Computed values

When In6AlSb7 in R3 is calculated with DFT-PBE, the atomic volume is 35.5 Å3/atom.